Simulation summary

| compound | system | theory | remark | principal ¹¹B hyperfine coupling constant of smallest magnitude [MHz] | intermediate-magnitude principal value of the ¹¹B hyperfine tensor [MHz] | largest-magnitude principal value of the ¹¹B hyperfine tensor [MHz] | core contribution to A$_{iso}$(¹¹B) [MHz] |
|---|---|---|---|---|---|---|---|
| beta-trisilicon tetranitride | C substitutional on N complexed with a B substitutional on Si, charge -1, spin 1/2, on the N site with 3 Si at a mean 1.73 Å, about Cs symmetry, nucleus: B with 3 N at 1.62 Å and 1 C at 1.64 Å, part of the defect, 1.64 Å from the atom with the most spin | HSE06 hybrid DFT | in a test radical the isotropic part was over 25% off the all-electron value | -21.8 | -25.3 | -27.0 | 1.99 |
| Si (elemental silicon) | Ga on a lattice site complexed with B on a lattice site, charge -1, spin 1/2, about C3v symmetry, nucleus: B with 3 Si at 2.05 Å and 1 Ga at 2.32 Å, part of the defect and with the most spin | HSE06 hybrid DFT | probably depends on the cell's size; in a test radical the isotropic part was over 25% off the all-electron value | 3.53 | 3.53 | 46.6 | -19.3 |